With r²SCAN+U+rVV10, we obtain for rhombohedral RbTl₂CrBr₆ [R3̄] a magnetic moment of 0.30 Bohr magnetons per atom.